DFT results

Compound	Case	Method	Remark	Longest Ta-Br bond length within the adsorbate [Å]
TaBr5 adsorbed on Si-terminated TaSi2(10-12) precovered with 6.5 CH3 per nm²	1.53 nm² cell	rev-vdW-DF2	the surface itself rearranges	2.52